Calculated properties

Compound; Space group; System; Method; Remark; Result; measured
BaAg₂TiS₄; No. 23; -; r²SCAN+SOC; -; calculated VBM–CBM gap 0.58 eV; -
theta-Al2O3; C2/m; (001) surface, 16.4 Å film; DFT-PBEsol; -; calculated VBM–CBM gap 2.84 eV; bulk Al2O3 (θ, C2/m): band gap = 7.4 eV
CuPt-ordered In₀.₅Al₀.₅P(11-20) surface; No. 160; 8.1 Å thick; WC; -; CBM depth below vacuum 4.25 eV; -
BaPtSi₃(100) surface; No. 107; 8.8 Å thick; DFT-PBEsol; -; "mean NN distance 2.594 Å; vertical distance between the film's topmost and bottommost nuclei 6.936 Å; shortest interatomic distance 2.357 Å"; -
AgInS2; P3m1; (11-20) surface, 4.1 Å film; DFT-PBEsol; -; calculated Eg^dir 2.191 eV; bulk AgInS2 (chalcopyrite, I-42d): band gap = 1.9 eV (298 K, low-temperature form)
β-MgCl2; P-3m1; -; PET-OMAD-S+D3(BJ) (machine-learned potential); -; "Hill-averaged shear modulus GH 18.72 GPa; E_VRH 46.96 GPa; elastic modulus C11 82.95 GPa; elastic modulus C12 24.89 GPa; elastic modulus C13 12.66 GPa; elastic modulus C33 41.25 GPa"; -
ordered Ge₀.₅Si₀.₅O₂(100) surface; No. 113; 4.3 Å thick; DFT-PBE; -; calculated Eg^dir 3.196 eV; -
PdTaNbSe₆; No. 8; Sb incorporated on the Se sublattice (site 1 of 6), substitution level 1/30; r²SCAN+rVV10; doubtful: it includes the strain energy of another functional's geometry; substitutional energy 1.67 eV; -
ordered PdGe₀.₅Si₀.₅(100) surface; No. 31; 3.5 Å thick; DFT-PBE; -; work function φ 4.72 eV; -
B2 RuAl; -; Ge incorporated on the Al sublattice, substitution level 1/16; DFT (r2SCAN); -; substitutional energy 0.54 eV; -
LaPtGe(110) surface; No. 109; 4.6 Å thick; DFT-PBE; -; calculated VBM–CBM gap 0.00 eV; bulk LaPtGe (tI12 (LaPtSi type), I41md): band gap = 0 eV (a metal, no gap)
Ti2ZrTaGe4Si4; C222; -; DFT (r2SCAN); -; "volumetric mass density 6.834 g/cc; mean NN distance 2.595 Å; a-axis length 8.572 Å; b-axis length 8.760 Å; cell length c 4.988 Å; mean interatomic distance between tantalum and its 10 nearest neighbouring atoms 2.753 Å"; -
In3GaTe2Se2; C2; (100) surface, 8.1 Å film; DFT (LDA); doubtful: it includes the strain energy of another functional's geometry; E_surf 0.18 J m-2; -
antifluorite Ir₂P(111) surface; -; 9.7 Å thick; DFT (LDA); -; average DOS within approximately ±0.2 eV of the Fermi level 0.351 states/eV per atom; -
MgZnO2; Cm; (010) surface, 4.9 Å film; PBE+D3; doubtful: it includes the strain energy of another functional's geometry; E_surf 1.51 J m-2; -
Ag₅PS₄Cl₂; No. 38; Si incorporated on the P sublattice, substitution level 1/4; DFT-PBEsol; -; substitutional energy -0.59 eV; -
ScSbSeTe₂; No. 8; 2D slab, layer number N = 1; DFT (LDA); -; CBM depth below vacuum 4.82 eV; -
YPdGe(110) surface; No. 216; 9.1 Å thick; DFT-PBE; -; E_surf 0.98 J m-2; -
CoAl6; -; (001) film, about 13 Å thick, with Ti for the outermost Al; DFT-PBE; -; "mean NN distance 2.548 Å; separation of the outermost nuclei along the surface normal 11.61 Å; dNN between a substituted site and the rest of the film 2.263 Å"; -
InGaAsSb; P3m1; (11-20) surface, 4.3 Å film; DFT-PBEsol; -; CBM depth below vacuum 3.83 eV; -
FeNiB₂(010) surface; No. 31; 15.3 Å thick; BLYP; -; E_surf 1.80 J m-2; -
SrInAs; No. 156; -; DFT-PBEsol; -; B0 40 GPa; -
Mg3FeB8; Cmmm; neutral Mg vacancy (site 2 of 2), 24-atom cell; MS2; -; "average DOS within approximately ±0.4 eV of the Fermi level 0.276 states/eV per atom; spin polarisation near the Fermi level 5.71 %; net μ_spin per cell 1.857 μB; maximum local spin moment 1.146 μB"; -
BiSbS₃; No. 8; 2D slab, thickness of 2 layers; PBE+D3(BJ); -; average electron effective mass 0.39 m₀; -